DFT results

Formula & System & Method & Remark & ¹⁷O quadrupolar coupling constant C_Q [MHz] \\
\hline
InGaZnO₄ in the amorphous phase & O atom (bonded to 2 In and 1 Zn; 3.24 Å from the defect) at interstitial H (charge -1; as H on metal; nearest metals Ga at 1.6 Å, Zn at 2.9 Å, Ga at 3.2 Å, In at 3.2 Å and Ga at 3.3 Å) & LAK on r2SCAN geometries & such values missed their lab check; a learned potential made the glass; usually not the lowest form at this charge & 5.03 \\